DFT results

At the r2SCAN level, CaPtAl6 (P4/mmm) shows a plasma frequency of 5.14 eV, a rms Fermi velocity of 8.03 ×10⁵ m/s, a resistivity times mean free path of 16.0 ×10⁻¹⁶ Ω m², a lowest plasma frequency of 4.54 eV, a highest plasma frequency of 5.42 eV and a resistivity times mean free path along best axis of 14.7 ×10⁻¹⁶ Ω m².
According to r2SCAN, EuV2O6 (C2/m) has a plasma frequency of 0.44 eV, a rms Fermi velocity of 0.68 ×10⁵ m/s, a resistivity times mean free path of 197 ×10⁻¹⁶ Ω m², a lowest plasma frequency of 0.13 eV, a highest plasma frequency of 0.61 eV and a resistivity times mean free path along best axis of 100 ×10⁻¹⁶ Ω m².